DFT results

Calculations on Sn substituting for Ga (site 2 of 2) in Ga3Al2B3P8 (space group P222) (1 in 6) with DFT-PBEsol yield a ΔE_sub of 1.65 eV.
Calculations on Al at the Si position (next to 3 Mo, 5 Si and 2 W) in monoclinic Ge2 Mo1 Si6 W3 (space group C2/m) (on 1 of 18 sublattice sites) with OFR2 (remark: doubtful: it includes the strain energy of another functional's geometry) yield a ΔE_sub of -0.03 eV.
Calculations on Al at the Sn position in hexagonal ZrIrSn intermetallic (space group P-62c) (on 1 of 12 sublattice sites) with r2SCAN-L (remark: doubtful: it includes the strain energy of another functional's geometry) yield a ΔE_sub of -0.61 eV.
Calculations on Hf substituting for Ta in 2H-TaSe2 (space group P63/mmc) (1 in 8) with PET-OMAD-S (machine-learned potential) (remark: doubtful: it includes the strain energy of another functional's geometry) yield a ΔE_sub of -0.56 eV.
With r2SCAN+rVV10, we obtain for Ti at the Al position (site 2 of 2) in monoclinic indium aluminum arsenide In3AlAs4 (space group Cm) (on 1 of 6 sublattice sites) a ΔE_sub of 0.50 eV.
With DFT-r2SCAN, we obtain for Pb at the In position (site 2 of 3) in monoclinic Al5 As2 In3 P6 (space group Pm) (on 1 of 6 sublattice sites) a ΔE_sub of 1.79 eV.
Calculations on Mo substituting for Ta (site 1 of 3) in Ta5In (space group C2/m) (1 in 20) with r2SCAN+SOC (remark: doubtful: it includes the strain energy of another functional's geometry) yield a ΔE_sub of -0.07 eV.
Calculations on Ga substituting for Si in CeMo2CSi2 (space group P4/mmm) (1 in 8) with DFT-HSE06 yield a ΔE_sub of 0.39 eV.
With DFT-r2SCAN, we obtain for Ga substituting for As (site 1 of 3) in La2RhCo3As4 (space group C222) (1 in 12) a ΔE_sub of 0.88 eV.
With BEEF-vdW, we obtain for In at the Zn position in tetragonal mercury zinc selenide HgZnSe2 (space group I-42d) (on 1 of 8 sublattice sites) (remark: doubtful: it includes the strain energy of another functional's geometry) a ΔE_sub of 0.58 eV.
With DFT-HSE06, we obtain for Cl at the Te position (site 2 of 2) in trigonal Cd3 S4 Te2 Zn3 (space group P3m1) (on 1 of 8 sublattice sites) (remark: doubtful: it includes the strain energy of another functional's geometry) a ΔE_sub of 0.64 eV.
Calculations on S at the P position (next to 3 Al and 1 In) in trigonal Al3 As3 In1 P1 (space group P3m1) (on 1 of 6 sublattice sites) with DFT-r2SCAN yield a ΔE_sub of 0.66 eV.
With DFT-HSE06, we obtain for B at the Al position (site 2 of 4) in monoclinic indium gallium aluminum arsenide InGaAl4As6 (space group Pm) (on 1 of 16 sublattice sites) (remark: doubtful: it includes the strain energy of another functional's geometry) a ΔE_sub of 2.27 eV.
Calculations on Se at the Te position (next to 4 Cd) in trigonal Cd5 Mg1 S4 Te2 (space group P3m1) (on 1 of 8 sublattice sites) with PET-OMat-S (machine-learned potential) yield a ΔE_sub of -0.50 eV.
Calculations on Se at the Cl position (next to 1 V) in orthorhombic Cl3 F1 K2 V1 (space group Immm) (on 1 of 15 sublattice sites) with DFT-HSE06 (remark: not the ground state) yield a ΔE_sub of 2.01 eV.
With DFT-HSE06, we obtain for Si substituting for Al (next to 3 Ir, 2 Ni and 3 Rh) in IrRhNiAl3 (space group P3m1) (1 in 18) a ΔE_sub of 0.88 eV.
With DFT-r2SCAN, we obtain for Co at the Fe position in tetragonal iron aluminum germanide FeAlGe (space group P4_2/mmc) (on 1 of 8 sublattice sites) a ΔE_sub of -0.57 eV.
Calculations on Mg substituting for Zn (site 1 of 3) in CaZn11 (space group I41/amd) (1 in 22) with DFT-HSE06 yield a ΔE_sub of -0.26 eV.
Calculations on Nb at the Pb position (6-fold site) in red lead (Pb3O4) (on 1 of 12 sublattice sites) with DFT-PBEsol (remark: doubtful: the cell isn't fully relaxed) yield a ΔE_sub of -5.85 eV.
Calculations on As at the S position (site 1 of 2) in trigonal tin mercury sulfide SnHgS2 (space group P3m1) (on 1 of 18 sublattice sites) with optB86b-vdW (remark: doubtful: it includes the strain energy of another functional's geometry) yield a ΔE_sub of 1.73 eV.
Calculations on Sc on a lattice site (12-fold site) in A15 elemental chromium (on 1 of 32 sublattice sites) with DFT-r2SCAN yield a ΔE_sub of 2.55 eV.
Calculations on Ga at the Hg position (site 1 of 2) in rhombohedral beryllium mercury telluride BeHg6Te7 (space group R3) (on 1 of 12 sublattice sites) with DFT-HSE06 (remark: doubtful: it includes the strain energy of another functional's geometry) yield a ΔE_sub of 0.52 eV.
Calculations on Pb at the In position in orthorhombic indium gallium antimonide InGaSb2 (space group Pmc2_1) (on 1 of 8 sublattice sites) with DFT-PBEsol (remark: doubtful) yield a ΔE_sub of 0.82 eV.
Calculations on Sb at the S position in tetragonal silver copper titanium sulfide AgCu2TiS4 (space group I-42m) (on 1 of 16 sublattice sites) with optPBE-vdW (remark: doubtful: it includes the strain energy of another functional's geometry) yield a ΔE_sub of 1.54 eV.
With DFT-r2SCAN, we obtain for Pb substituting for Y in AlB2-type YB2 (space group P6/mmm) (1 in 8) a ΔE_sub of 4.14 eV.
Calculations on Ga at the Al position in Heusler ScPd2Al (space group Fm-3m) (on 1 of 8 sublattice sites) with DFT-HSE06 (remark: doubtful: it includes the strain energy of another functional's geometry) yield a ΔE_sub of 0.25 eV.
With DFT-PBEsol, we obtain for Al at the Ga position (site 3 of 4) in tetragonal Mg2ZnGa9 intermetallic (space group P4/mmm) (on 1 of 18 sublattice sites) a ΔE_sub of 0.15 eV.
Calculations on Sn substituting for Si (6-fold site) in Fe3Al2Si3 (space group P-1) (1 in 12) with DFT-r2SCAN yield a ΔE_sub of 1.68 eV.
Calculations on Rh substituting for Al in delafossite CuAlO2 (space group R-3m) (1 in 7) with DFT-HSE06 (remark: doubtful: it includes the strain energy of another functional's geometry) yield a ΔE_sub of 5.44 eV.
With rev-vdW-DF2, we obtain for Se at the S position (site 2 of 6) in monoclinic Cd5 Pb3 S6 Te2 (space group Cm) (on 1 of 12 sublattice sites) (remark: doubtful: it includes the strain energy of another functional's geometry) a ΔE_sub of 0.32 eV.
With DFT-HSE06, we obtain for Au at the Ge position (6-fold site) in rhombohedral aluminum germanide Al6Ge5 (space group R-3c) (on 1 of 20 sublattice sites) (remark: doubtful: it includes the strain energy of another functional's geometry) a ΔE_sub of 0.19 eV.
Calculations on P at the N position in tetragonal zinc titanium nitride (ZnTiN2) (space group I-42d) (on 1 of 16 sublattice sites) with SCAN+rVV10 (remark: doubtful: it includes the strain energy of another functional's geometry) yield a ΔE_sub of 2.33 eV.